Simulation summary

ordered In₀.₅Ga₀.₅Se in #160 by PBE+D3(BJ) => theoretical widest gap near the Fermi level 0.300 eV, theoretical gap between filled and empty levels 0.300 eV
K₃P in #194 by PBE => lattice constant a 5.716 Å, lattice constant c 10.11 Å, density 1.722 g/cm³, mean distance to the nearest neighbour 3.310 Å, shortest distance between two atoms 3.300 Å; vs experiment: a = 5.691, c = 10.05 Å (Na3As type)
(100) CrO₄Ta surface in #31, 6.1 Å film by PBEsol => ionization energy 5.17 eV
W2C in Pbcn, B substituting for C, 1 in 8 by PBEsol => substitution energy -0.18 eV
CoFe₂O₄ in #227 by r2SCAN => magnetic moment 1.36 μB per atom; vs experiment: saturation moment per atom 0.529 μB (spinel)
CoFeLi₂P₂ in #115, Cu-for-Li substitution (Cu_Li), 1 in 8 by PBE => density of states within about 0.4 eV of the Fermi level 0.318 states/eV per atom
ordered Sr₀.₅Ca₀.₅ZrAl₄ in #8, neutral Al-on-Zr antisite (Al_Zr) (next to 12 Al, 1 Sr and 3 Zr), 36-atom cell by LDA => density of states within about 0.4 eV of the Fermi level 0.479 states/eV per atom
CoMoGe2 in P21, (100) surface, 9.6 Å film by PBEsol => density of states within about 0.2 eV of the Fermi level 0.778 states/eV per atom
Ge, neutral Ge self-interstitial (Geᵢ), 32-atom cell by PBE => theoretical gap between filled and empty levels 0.000 eV
(001) Au₂Nb₃ surface in #139, 7.6 Å film by PBEsol (remark: doubtful: the k-mesh, or the interpolation on it, may be too coarse) => density of states within about 0.2 eV of the Fermi level 1.001 states/eV per atom
omega-phase Ti, neutral Ti self-interstitial (Tiᵢ), 36-atom cell by PBEsol => largest shift of a host atom 0.380 Å
(110) Hg₂K surface in #74, 4.3 Å film by PET-OMAD-S (machine-learned potential) => surface energy 0.31 J/m²